formula; symmetry; system; theory; result
orthorhombic KLiCu₂Br₄; I222; -; vdW-DF3-opt2; hole conductivity effective mass (directional harmonic mean) 1.253 m0
AuSnAs; P3m1; -; DFT (r2SCAN); E_form -0.01 eV atom⁻¹
CoGa2; P4/mmm; -; PET-OMat-S (machine-learned potential); Debye temperature from elastic constants 390.0 K
orthorhombic Ba₃CaRu₄O₁₂; Amm2; -; SevenNet-0 (machine-learned potential); compression modulus 144 GPa
tetragonal VTaO₄; I4₁md; neutral Ta monovacancy (v_Ta), 36-atom supercell; r2SCAN+D3(BJ)-ATM; "net spin magnetization integrated over the cell 7 Bohr magnetons; largest local spin magnetic moment μ_spin 1.595 Bohr magnetons"
RuPdGa₂; -; thin (110)-oriented layer, ~9 Å thick; v2-sregTM; work function Φ 4.83 eV
monoclinic Ag₃AuSb₄Te₄; Cm; -; DFT (PBEsol); compression modulus 41 GPa
ZrGe; Cmcm; (010) surface, 20.1 Å film; hybrid DFT (HSE06); electronic density of states near the Fermi level (within about 0.2 eV) 0.418 states/eV per atom